{"formula": "Ba2AuSb", "sg": "Fm-3m", "case": "(110) surface, 11.5 Å film", "xc": "HSE06", "E_vac − E_CBM [eV]": 2.4}
{"formula": "Sc2MnNi2", "sg": "C2/m", "xc": "r²SCAN", "average DOS within approximately ±0.4 eV of the Fermi level [states/eV per atom]": 0.710, "largest on-site spin moment [μB]": 3.804}